crystal	space group	system	functional	remark	result
phosphosilicate glass (PSG) with P:Si = 1:8 (Si₃₂P₄O₇₄ model)	-	reaction P=O + NH3 → P(NH2)-OH of one molecule with one P=O bond, for one 1.45 Å P=O bond chosen for a low-energy transition state, attacked P bonded to 4 O, double-bonded O to 1 P	PBE0-D3(BJ) on r2SCAN+rVV10 geometries	the same calculation in r2SCAN+rVV10 missed its lab check on reaction energies; the glass is a bond-switching model	reaction energy (from the free gas and the empty glass, negative if favourable) 0.39 eV
La₂Zn₃Ge₆	Cmcm	r2SCAN-optimized geometry with lattice parameters c < a < b	HSE06 + Boltzmann transport with a constant mean free path	the same calculation in r2SCAN missed its lab check; so anisotropic that a polycrystal's value can lie far from the mean	ordinary weak-field Hall coefficient at 295 K (negative if electron-like) (field along a) -25.1 ×10⁻¹⁰ m³/C; ordinary weak-field Hall coefficient at 295 K (negative if electron-like) (field along b) 13.9 ×10⁻¹⁰ m³/C; ordinary weak-field Hall coefficient at 295 K (negative if electron-like) (field along c) -21.2 ×10⁻¹⁰ m³/C; ordinary weak-field Hall coefficient at 295 K (negative if electron-like) (averaged over directions) -10.8 ×10⁻¹⁰ m³/C
hydroxylated MgO(111) surface with 13.1 bridging OH groups per nm²	-	Mg atom (in C5H5Mg; bonded to 5 C, and to 3 O of the surface) of the adsorbed product of the step O-H* + MgCp2 → O-Mg(C5H5)* + CpH, surface coverage 1.09 nm⁻²	PBEsol ΔSCF on r2SCAN+rVV10 geometries	its lab check passed, but had no case like this; its calibration, in a metal, may not carry over; the product may have lower forms	core-level Mg 2p3/2 binding energy (from the vacuum level of the adsorbate-free surface, calibrated to one measured line) 52.54 eV
bond scission of adsorbed CH₃CHCHCH₂ that gives CH₂CHCHCH₂* and H* on ruthenium (10-11)	-	-	optB88-vdW//rev-vdW-DF2	not checked against measurements	reaction energy (each species adsorbed separately) -0.35 eV
gas-phase reaction HfCpCl3 + SiH3OH → Hf(OSiH3)CpCl2 + HCl	-	second reactant: a molecular model of a lone silanol, in its smallest model; surface modeled: silica	ωB97M-V//ωB97X-D3(BJ)	not checked against measurements	reaction enthalpy at 298 K -2.5 kJ/mol; Gibbs energy of reaction at 100 °C and 1 bar 5.8 kJ/mol; Gibbs energy of reaction at 200 °C and 1 bar 8.9 kJ/mol; Gibbs energy of reaction at 300 °C and 1 bar 11.9 kJ/mol; Gibbs energy of reaction at 400 °C and 1 bar 15.1 kJ/mol
β-ZrF₄(100) bearing one additional ZrF₄ unit	-	reaction Zr* + F* + Sn(acac)2(g) → Zr(acac)* + SnF(acac)(g) at the added Zr atom (originally bonded to 6 F), surface unit cell of 1.54 nm²	ωB97M-V//r2SCAN+rVV10	not checked against measurements	reaction energy of the ligand's uptake -1.08 eV
IrCuAl₂	Cmme	relaxed using the r2SCAN functional, a the shortest axis and b the longest	PBEsol + Boltzmann transport with a constant relaxation time	the same calculation in r2SCAN missed its lab check on Hall coefficients for a constant mean free path; a component's sign depends on the scattering that is assumed; so anisotropic that a polycrystal's value can lie far from the mean	ordinary weak-field Hall coefficient at 295 K (negative if electron-like) (field along a) 60.1 ×10⁻¹⁰ m³/C; ordinary weak-field Hall coefficient at 295 K (negative if electron-like) (field along b) 31.0 ×10⁻¹⁰ m³/C; ordinary weak-field Hall coefficient at 295 K (negative if electron-like) (field along c) 26.1 ×10⁻¹⁰ m³/C; ordinary weak-field Hall coefficient at 295 K (negative if electron-like) (averaged over directions) 39.1 ×10⁻¹⁰ m³/C
interstitial H near the interface of Al2O3 on As-terminated In0.5Ga0.5As(001)	-	depth 1.6 Å in In₀.₅Ga₀.₅As from interface 2, bottom In₀.₅Ga₀.₅As(001) face (As-terminated) in contact with Al₂O₃, As coordination 1 at charge +1 and 1 at charge -1	DFT-HSE06	one site in one model	net spin moment (charge state +1) 0.00 μB; length of the H atom's shortest bond, to As (charge state +1) 1.512 Å; intrinsic atomic orbital (IAO) charge of the H atom (charge state +1) 0.01 e
a vacancy of N at the 180° domain wall on (10-10) in wurtzite AlN	-	the zigzag inversion boundary IDB*, charge +3, one defect per 93 Å² of wall, wall moving held flat	r2SCAN+rVV10	not checked against measurements; uncorrected for its images' field, which can attract the wall	barrier for the wall to step through the defect (easier direction) 2.114 eV; barrier for the wall to step through the defect (harder direction) 3.167 eV; highest overall climb for the wall to pass the defect (easier direction) 3.668 eV; highest overall climb for the wall to pass the defect (harder direction) 3.855 eV
InGaZnO₄ (amorphous, low density, 5.53 g/cm³)	-	O atom (bonded to 1 In, 1 Ga and 2 Zn; 3.80 Å from the defect) at interstitial H (charge -1; as H on metal; nearest metals Zn at 1.7 Å, Ga at 1.8 Å, Zn at 2.2 Å, Ga at 2.9 Å and Ga at 3.1 Å)	DFT-r2SCAN	such values missed their lab check; a learned potential made the glass; usually not the lowest form at this charge	quadrupole coupling C_Q of ¹⁷O 3.58 MHz; field-gradient asymmetry η 0.58
the reaction NO* → N* + O* on Sc/Si-terminated ScSi(010) (axes c < a < b)	-	-	optB88-vdW//rev-vdW-DF2	not checked against measurements; the program warned about an electronic state	reaction energy (each species adsorbed separately) -2.41 eV
BaPd	Cmcm	relaxed using the r2SCAN functional, a the shortest axis and b the longest	r2SCAN + Boltzmann transport with a constant mean free path	not checked against measurements	transverse orbital magnetoresistance Δρ/ρ (averaged over three axes, with field times mean free path at 100 T nm) 7.0 %; transverse orbital magnetoresistance Δρ/ρ (averaged over three axes, with field times mean free path at 1000 T nm) 160 %; longitudinal orbital magnetoresistance Δρ/ρ (averaged over three axes, with field times mean free path at 100 T nm) 2.4 %; longitudinal orbital magnetoresistance Δρ/ρ (averaged over three axes, with field times mean free path at 1000 T nm) 25 %
Si(100)-(2×1), with one F on each dimer atom	-	etch step (*Si)2(*SiF)Si• + C2F6(g) → (*Si)2(*SiF)SiF + CF3(CF2)(g) (the dangling bond taking F from C2F6), 1.18 nm² cell	transition-state theory on RPBE//r2SCAN+rVV10	r2SCAN+rVV10 missed its lab check on barriers; its electronic state is in doubt; semilocal DFT tends to lower or remove radicals' barriers	log10 of the rate of crossing the barrier in s⁻¹ (from the gas at 1 Torr, per free site, 25 °C) -18.8; log10 of the rate of crossing the barrier in s⁻¹ (from the gas at 1 Torr, per free site, 250 °C) -9.8; log10 of the rate of crossing the barrier in s⁻¹ (from the gas at 1 Torr, per free site, 600 °C) -4.8
an isolated pair of neutral Na and Rh atoms	-	lowest electronic state found, relative to the separate atoms	scalar-relativistic Hartree-Fock	not checked against measurements	interaction energy (0.2 Å apart) 9188.9 eV; interaction energy (0.25 Å apart) 5647.3 eV; interaction energy (0.3 Å apart) 3684.3 eV; interaction energy (0.35 Å apart) 2540.0 eV; interaction energy (0.4 Å apart) 1827.4 eV; interaction energy (0.45 Å apart) 1332.9 eV
amorphous SiO₂ with 4.1 OH/nm²	-	reaction O-H* + HfCp(NMe2)3 → O-Hf(C5H5)(NMe2)2* + HNMe2 (HfCp(NMe2)3 = (cyclopentadienyl)tris(dimethylamido)hafnium) at a full inhibitor layer of benzotriazole (bound by benzotriazole + OH* → C6H4N3* + H2O; 2.1 per nm²), 1.45 nm² surface unit cell	ωB97M-V//r2SCAN+rVV10	not checked against measurements; from a constrained structure, not a true saddle; one patch of a glass that a learned potential made; the slab has a lower form; the top may be a constrained point on the way into the layer	transition-state energy (relative to the separated reactants) -0.82 eV; shift of the transition-state energy by the inhibitor (inhibited less uninhibited surface, each at its best site) 0.89 eV
α-aluminium oxide	R-3c	F atom occupying an O lattice site, charge 0, spin 1/2, about C2 symmetry, nucleus: Al with 6 O at 1.82 to 1.99 Å, 2.76 Å from the atom with the most spin, mean of 2 alike	r2SCAN on HSE06 geometries	this charge is never the stable one; the isotropic part lacks core polarization	isotropic ²⁷Al hyperfine coupling a 39.8 MHz; axial ²⁷Al hyperfine coupling b (A∥ = a + 2b) 1.39 MHz
Si dopant on the Zr site at the 180° (010) domain wall in orthorhombic Pca2_1 ZrO₂	-	unflipped tetragonal distortion, zero polar-layer shift across the wall, q = 0, defect at x = 0, y = 0, z = 0 of the nonpolar parent cell, areal density 1/(54 Å²) on the wall, wall migration with oxygen remaining in the same tetrahedral hole	HSE06 on r2SCAN+rVV10 geometries	not checked against measurements	barrier for the same area of wall without the defect 0.041 eV
gaseous Mg(C5Me5)2	-	-	PBE0-D3(BJ)	-	dipole moment 0.01 D; HOMO energy -5.42 eV; calculated HOMO-LUMO gap 4.94 eV; zero-point energy 1163.3 kJ/mol; standard entropy at 298 K 705 J/(mol K); harmonic wavenumber of the strongest infrared band 3031 cm-1
Al₀.₆₇Sc₀.₃₃N with 16.7% cation-site La doping in the layered-hexagonal (h-BN-type) phase, layers held planar	-	epitaxially strained to the (0001) plane of the wurtzite phase at 0% biaxial strain, single Al₂₄Sc₁₆La₈N₄₈ SQS	r2SCAN+rVV10	-	volume per cation site 24.54 Å³; c/a ratio 1.421; mean in-plane stress (positive if tensile) -12.9 GPa
SrAu₂Sn₂	P4/nmm	cell and coordinates from the r²SCAN meta-GGA	HSE06 + Boltzmann transport with a constant mean free path	the same calculation in r2SCAN missed its lab check	apparent carrier density from the size of the mean Hall coefficient at 295 K 2.12 ×10²² cm⁻³; Hall mobility at 295 K per nm of mean free path 1.85 cm²/(V s)
loss of one H atom from adsorbed HCO to the surface, forming CO* and H*, on Si-terminated NiSi₂(111)	-	-	rev-vdW-DF2	not checked against measurements	reaction energy (each species adsorbed separately) 0.52 eV
bare W(110)	-	tetrakis(dimethylamido)hafnium adsorbed on a full inhibitor layer of HCOOH (bound by HCOOH → CHO2* + ½ H2; 7.4 per nm²), less one molecule per cell,, 1.48 nm² cell	r2SCAN+rVV10	a better pose may have been missed	shortest distance from the molecule's Hf to an inhibitor's H 2.78 Å; height of the precursor's Hf above the undisturbed layer's top heavy atom 3.7 Å; net Bader charge of the adsorbed molecule 0.03 e
RbAu₃Ga₂	Pnma	r2SCAN-relaxed structure, b < c < a	LAK	-	product ρλ of resistivity and mean free path (constant mean free path, along a) 35.8 ×10⁻¹⁶ Ω m²; product ρλ of resistivity and mean free path (constant mean free path, along b) 19.5 ×10⁻¹⁶ Ω m²; product ρλ of resistivity and mean free path (constant mean free path, along c) 60.5 ×10⁻¹⁶ Ω m²; product ρλ of resistivity and mean free path (constant mean free path, from the conductivity's mean over directions) 31.3 ×10⁻¹⁶ Ω m²
gas-phase dissociative ionization e⁻ + RhCp(chd) → Rh(chd)⁺ + Cp + 2 e⁻	-	chd: 1,3-cyclohexadiene	PBE0-D3(BJ)//ωB97X-D3(BJ)	not checked against measurements	thermochemical threshold energy at 0 K 10.22 eV